Computed values

According to DD-PBE0 on HSE06 geometries, W on Hf's site next to interstitial O in HfZrO4 [Pc] (polar orthorhombic phase, Hf and Zr in alternate (001) planes, charge -1, spin 1/2, about C1 symmetry, nucleus: O with 1 W at 1.97 Å, 1 Hf at 2.07 Å and 1 Zr at 2.28 Å, 1.97 Å from the atom with the most spin) has an isotropic ¹⁷O hyperfine coupling a of 2.56 MHz, an axial ¹⁷O hyperfine coupling b (A∥ = a + 2b) of -5.65 MHz, a quadrupole coupling eQVzz/h of ¹⁷O of -2.40 MHz and a net spin on the atom (in its Voronoi cell) of 0.041 electrons.

At the rev-vdW-DF2 level, the band of the N-H stretch of NH bonded to two Si (one mode per cell) at the reacting site after the step N-H* + Hf(OMe)4 → N-Hf(OMe)3* + MeOH on β-Si3N4(0001) with 6.0 NH2 and 6.0 NH per nm² (1.5 nm² cell) (remark: such values missed their lab check in r2SCAN+rVV10; the product may have lower forms) shows a harmonic wavenumber of 3402 cm-1.

At the ωB97M-V/SMD//B3LYP-D4 level, the fourth transition state in the aqueous cleavage of the Ge-O bond of GeF3-OSi(OH)3 (a cluster model of a silicate of Ge) by HF with H3O⁺ (3 further explicit waters, etchant at 1 mol/L, its parts already together, associative path; at this point: H transfer) shows a Ge-O Wiberg bond order (bond to the leaving group) of 0.38, an intrinsic atomic orbital charge on the central Ge of 1.87 e and an intrinsic atomic orbital charge on the leaving O of -0.82 e.

According to RPBE//r2SCAN+rVV10, the reaction 1/2 Cl2(g) → Cl(surface) on initially adsorbate-free CoSi2(111) with an outermost Si-Co-Si trilayer, bearing 0.9 adsorbed Cl atoms per nm² (1.10 nm² slab cell) (remark: not checked against measurements) has a mean reaction energy (from zero up to this coverage) of -1.48 eV.

According to DD-RSH-CAM, Br on O's site in YAG (Y3Al5O12) [Ia-3d] (remark: a further charge may be stable; a lower state may be missing; the carriers may be the host's own; a charge may not be stable; this method missed its lab check) has a highest stable charge of 5 e and a lowest stable charge of -1 e.

At the r2SCAN on HSE06 geometries level, a Mg_Zn-Li_Zn pair in InGaZnO4 [P2/m] (Ga and Zn ordered in rows, charge 0, spin 1/2, about C1 symmetry, nucleus: In with 6 O at 2.14 to 2.26 Å, 3.11 Å from the atom with the most spin) shows a quadrupole coupling eQVzz/h of ¹¹⁵In of 200 MHz and a net spin on the atom (in its Voronoi cell) of -0.003 electrons.

According to r2SCAN, B_N in h-BN (spin state with total moment 0 μB for defect charge 0 and 1 μB for defect charge -1) (remark: such values missed their lab check) has an emission width at 0 K (electron capture at charge 0) of 0.42 eV and an emission width at 0 K (hole capture at charge -1) of 0.43 eV.

At the r2SCAN ΔSCF on r2SCAN+rVV10 geometries level, a surface Hf atom (bonded to 3 O and 4 F, and to N of the adsorbate; 2.7 Å below the adsorbate-free surface's top heavy atom) beside intact adsorbed N2 on amorphous HfO2 with 6.7 F atoms/nm² (coverage = 0.84/nm2) (remark: its lab check passed, but had no case like this; one small patch, and a learned potential made the glass; the surface is metastable, as it has a lower form; its calibration, in a metal, may not carry over; less sure for a transition metal in a compound) shows a core-level Hf 4f7/2 binding energy (from the vacuum level of the adsorbate-free surface, calibrated to one measured line) of 22.82 eV.

At the PBEsol ΔSCF on r2SCAN+rVV10 geometries level, an F atom (bonded to Si of the surface; F-surface Si 1.61 Å) of reacted F2 (split into 2 × F (on Si)) on (100)-oriented Si0.5Ge0.5 in the 2×1 dimer reconstruction with one chemisorbed Cl at every dimer atom (coverage = 0.82/nm2) (remark: one random arrangement of the alloy; other products may be lower) shows a core-level F 1s binding energy (from the vacuum level of the adsorbate-free surface, calibrated to one measured line) of 691.08 eV.

According to r2SCAN+rVV10, initially clean In0.5Ga0.5As(110) after adsorption of 8.2 Cl atoms per nm² (1.46 nm² slab cell) (remark: a rebuilt layer, which a real surface needn't reach; the alloy is an ordered stand-in; this method missed its lab check on level shifts) has a shift of the vacuum level from the unmodified surface (against the potential deep in the slab) of 1.15 eV.

At the r2SCAN+rVV10 level, a CuInP2S6-type monolayer of CuBiP2S6 in its polar form (the polar form is taken with its dipole pointing up, in an applied vertical field D/ε0, positive upward, atoms held fixed, steps are vacuum above minus below, without the applied field's own drop) (remark: not checked against measurements) shows an electrostatic potential step at 2 V/nm of 1323.3 mV.

At the HSE06 on r2SCAN geometries level, an O atom (bonded to 4 Ga; 3.78 Å from the defect) at an O vacancy with one H 2.4 Å away (charge -1; as H on metal; the missing O was bonded to 3 Ga; the metals nearest to the vacant site are Ga at 1.5 Å, Ga at 1.7 Å, Ga at 2.1 Å, Ga at 3.1 Å and Zn at 3.4 Å) in amorphous Ga-Zn oxide (Ga:Zn = 5:1) (remark: such values missed their lab check; a learned potential made the glass; metals trap two of the electrons) shows a quadrupole coupling C_Q of ¹⁷O of -1.55 MHz.

At the PBEsol on r2SCAN+rVV10 geometries level, rutile TiO2 with 1 In for Ti and 1 interstitial Li in 16 formula units (lowest arrangement found, stress-free, space group P1, the ideal rutile cell's axes a ≤ b) (remark: not checked against measurements; the rutile cell can't hold a distortion that may lower it) shows a mean Born effective charge of Ti along a of 5.81 e, a mean Born effective charge of Ti along b of 5.94 e, a mean Born effective charge of Ti along c of 7.26 e, a mean Born effective charge of In along a of 3.92 e, a mean Born effective charge of In along b of 3.89 e and a mean Born effective charge of In along c of 4.00 e.

At the B3LYP-D4/C-PCM level, the second transition state in the aqueous cleavage of the Si-Ge bond of Si(GeH3)(OH)2-GeH3 (a cluster model of SiGe) by OH⁻ (no further explicit waters, etchant at 1 mol/L, associative path; at this point: Si-Ge breaks) shows a Si-Ge distance (bond to the leaving group) of 2.771 Å and a magnitude of the imaginary frequency of 85 cm-1.

At the PBEsol on rescaled r2SCAN geometries level, He diffusing interstitially in Ta [Im-3m] (remark: not checked against measurements) shows a migration barrier for diffusion in three dimensions (without zero-point energy) of 0.10 eV and a migration barrier for diffusion in three dimensions (with zero-point energy from r2SCAN) of 0.09 eV.

At the HSE06 level, Ru_Zn in ZnO (charge 0, spin 2, about Cs symmetry, nucleus: O with 3 Zn at 1.95 to 1.96 Å and 1 Ru at 2.19 Å, 2.19 Å from the atom with the most spin, mean of 2 alike) shows a principal ¹⁷O hyperfine value (smallest in size) of -12.5 MHz, a principal ¹⁷O hyperfine value (middle in size) of -16.5 MHz, a principal ¹⁷O hyperfine value (largest in size) of -21.7 MHz and a core-polarization part of the isotropic ¹⁷O hyperfine coupling of 3.41 MHz.